With DFT-r2SCAN, we obtain for diffusion of the interstitial B along the coincidence interface of tetragonal MoSi2(110) with N-terminated TiN(111) (4:9 coincidence cell, rotation angle 0.1°, TiN strained by 0.9% and 0.6%) (remark: this method missed its lab check; an idealized interface; some host atoms leave their sites in the lowest form) a segregation energy from the same defect in bulk MoSi2 (negative if bound) of -2.60 eV.